{"formula": "reaction Ru(MeCp)* + O* → Ru(cyclo[C(CH2)CHCHCHCH])* + OH* on Ru(0001)", "xc": "rev-vdW-DF2", "remark": "this method puts whole depositions too far uphill", "reaction energy (each species adsorbed separately) [eV]": 0.66}
{"formula": "surface reaction MoCl5_ads → MoCl4_ads + Cl_ads on single-crystal Mo(321)", "xc": "rev-vdW-DF2", "remark": "this method puts whole depositions too far uphill", "reaction energy (each species adsorbed separately) [eV]": -1.16}
{"formula": "a-SiO2 with an OH site density of 4.1 sites/nm²", "case": "reaction O-H* + HfI4 → O-HfI3* + HI at a full inhibitor layer of (dimethylamino)trimethylsilane (bound by SiMe3(NMe2) + H* → SiC3H9* + C2H7N; 2.8 per nm²), 1.45 nm² cell", "xc": "optB88-vdW//r2SCAN+rVV10", "remark": "not checked against measurements; one patch of a glass that a learned potential made; the slab has a lower form", "reaction energy (from the separated reactants to the adsorbed products) [eV]": 1.10, "reaction energy (from the separated reactants to the separated products) [eV]": 1.02}